Calculations on the (100) surface of eta2-AlCu in C2/m (15.9 Å film) with revPBE (remark: doubtful: it includes the strain energy of another functional's geometry) yield a γ_surf of 1.37 J/m2.

Calculations on Mo6SnS8 in R-3 with GFN1-xTB (tight binding) yield a N(E) within ~0.4 eV of E_F of 0.602 states/eV per atom.

With PET-OMat-S (machine-learned potential), we obtain for a (110)-oriented surface of B1 InSe (thickness t = 8.4 Å) a γ_surf of 0.19 J/m2.

With PBE+D3(BJ), we obtain for neutral Bi(Sb) in a sheet of Bi1 Sb1 Te3 (supercell of 20 atoms) an ionisation energy of 5.22 eV.

With r2SCAN+D3(BJ), we obtain for a (111)-oriented surface of Au (thickness t = 4.7 Å) (remark: doubtful) a N(E) within ~0.2 eV of E_F of 0.280 states/eV per atom.

With DFT (PBE), we obtain for ZrTaCN in R3m a lattice constant a of 3.207 angstrom, a c-axis length of 15.82 angstrom, a density of 10.54 g cm⁻³, a mean NN distance of 2.239 angstrom and a smallest interatomic separation of 2.201 angstrom.

Calculations on a sheet of Si3H (with Cl for the outermost H) with PBE0@PBE yield an ionisation energy of 6.39 eV.

With DFT (PBEsol), we obtain for a (100) surface slab of ordered Sn₀.₅Ge₀.₅O₂ (approximately 10 Å in thickness, {110}-oriented in the parent tetragonal frame, tellurium in place of the outermost oxygen) (remark: doubtful) a N(E) within ~0.2 eV of E_F of 0.155 states/eV per atom.

With DFT (PBE), we obtain for ordered Co₂Hf₀.₅Zr₀.₅Si₂ in C2/m a smallest interatomic separation of 2.235 angstrom.

Calculations on a (110)-oriented surface of Ni3 Sn4 in C2/m (thickness t = 11.6 Å) with DFT (PBE) yield a work function Φ of 4.37 eV.

Calculations on a (112̄0)-oriented surface of Fe1 Pd1 in R3̄m (thickness t = 8.0 Å) with DFT (PBEsol) yield a γ_surf of 2.02 J/m2.

Calculations on a (0001) surface slab of Ga2 O3 (t ≈ 9 Å, outermost Ga atoms replaced with Lu) with DFT (PBE) (remark: doubtful) yield a calculated band-gap energy of 1.57 eV.

Calculations on the (10-10) surface of wurtzite AlN in P63mc (16.2 Å film) with DFT-LDA yield an ionisation energy of 5.95 eV. Experimentally, AlN (P63mc) has an ionisation energy of 9.5 eV (air-exposed epitaxial film, unchanged after sputter and anneal, synchrotron ARUPS).

Calculations on a (100)-oriented surface of VO₂(B) (thickness t = 11.5 Å) with DFT (PBEsol) yield a magnetization M of 0.33 μB/atom.

Calculations on ordered Sc₀.₅In₀.₅N in Pmmn with LAK yield a calculated E_g^dir of 2.692 eV.

With HSE06@PBE, we obtain for a (112̄0) surface slab of Bi1 K1 S2 (~10 Å thick) an ionisation energy of 4.79 eV.

With BLYP, we obtain for Ag1 Ni7 in Fm3̄m (remark: doubtful: it includes the strain energy of another functional's geometry) an enthalpy of formation of 0.23 eV per atom.

With DFT (PBE), we obtain for ordered Ge₁.₅Sn₁.₅PN₃ in P6̄ (remark: doubtful: the cell and its end members may not have kept one structure) an excess enthalpy over a mechanical mixture of P6̄ Ge₃Sn₃N₈ and P6̄ Ge₃Sn₃P₈ of 124.2 meV atom⁻¹.

Calculations on a two-dimensional structure of 1T'-MoTe₂ (3-layer) with PBE+D3(BJ) yield a mean NN distance of 2.731 angstrom, a distance between the outermost atomic planes of 17.46 angstrom and an average layer-to-layer distance of 6.673 angstrom.

With PBE+D3(BJ), we obtain for As1 Nb1 S4 in Cm a N(E) within ~0.2 eV of E_F of 0.159 states/eV per atom.

With DFT (PBEsol), we obtain for the (010) surface of TiAl in C2/m (10.2 Å film) a mean NN distance of 2.685 angstrom, a film thickness t from the outermost nuclear positions of 8.695 angstrom and a smallest interatomic separation of 2.624 angstrom.

Calculations on the (010) surface of Ti2HfCN2 in Imm2 (4.3 Å film) with DFT (PBEsol) yield a mean NN distance of 2.080 angstrom, a film thickness t from the outermost nuclear positions of 2.333 angstrom and a smallest interatomic separation of 2.049 angstrom.

With DFT (PBE), we obtain for neutral Geᵢ in Ge5 Si1 in R3 (Si-rich case, periodic cell with 24 atoms) (remark: doubtful) an E_form of 2.77 eV.

Calculations on a sheet of B2PN with HSE06 hybrid DFT yield an electron affinity (EA) of 2.78 eV.